Crystal, Symmetry, Method, Volume [Å³/atom]
In4P3As, P3m1, LDA, 25.2
tetragonal Ir1 Nb8, I4/mmm, SCAN+rVV10, 17.2